First-principles data

Ca2Pt2Cd (space group Immm) by RPBE (remark: not checked against measurements) → total Fermi surface area, summed over both spins 20.2 Å⁻², average Fermi velocity 7.38 ×10⁵ m/s, density of states at the Fermi level 0.428 states/(eV atom)